Compound  Symmetry  Functional  Result
Sc3Ni2AuSiSb2  P3m1  DFT (r2SCAN)  density 7.00 g/cc; energy relative to competing phases 52 meV/atom; atomization energy per atom 4.74 eV atom⁻¹
Mg3TaO2N2  R-3m  DFT (r2SCAN)  computed Eg 0.00 eV
K2Ba2TeO6  C2/c  r²SCAN0  E_form -2.13 eV atom⁻¹
NaBiTe2  R-3m  r²SCAN+rVV10  V/N 32.3 Å3/atom